Crystal; Space group; System; Functional; Remark; Substitution energy E_sub [eV]
Rh4SiP; R-3m, rhombohedral; S incorporated on the P sublattice, 1 in 4; LDA; doubtful: it includes the strain energy of another functional's geometry; 0.76